formula & symmetry & case & theory & remark & lowest eigenvalue of the saddle-point elastic dipole tensor relative to the orientation-averaged ground state (positive for lattice expansion) [eV] & ΔP_2 (ΔP_1 ≤ ΔP_2 ≤ ΔP_3), principal values of the saddle-point elastic dipole minus the orientation-averaged ground-state dipole, positive = expansive [eV] & ΔP_max, largest principal elastic dipole of the transition state after subtracting the orientation-averaged ground-state dipole (positive for dilatation of the crystal) [eV] \\
\hline
bixbyite In2O3 & Ia-3 & Ge migration by the interstitial mechanism, path: the lowest for long-range travel, charge +4 & r2SCAN & depends on the cell's size; a rival form or path lies close; not checked against measurements & -20.5 & 0.2 & 6.9 \\
4H-SiC & - & Al_i diffusion, path: the lowest for long-range travel within one plane, charge +1 & HSE06 & a rival form or path lies close; not checked against measurements & -12.1 & -4.1 & 19.6 \\
monoclinic HfO2 & P21/c, #14 & vacancy-assisted diffusion of substitutional sulfur on oxygen sites, path: the lowest for long-range travel within one plane, charge 0 & r2SCAN & a rival form or path lies close; not checked against measurements & 1.7 & 2.8 & 11.1 \\